First-principles data

LaAu$_{3}$In$_{4}$ (space group P4/mmm), Cd atom occupying an Au lattice site (Cd$_\text{Au}$) (5-fold site), 1 out of 12 | GGA-PBEsol | near-Fermi-level density of states (DOS, window half-width ≈ 0.4 eV): 0.423 states/eV per atom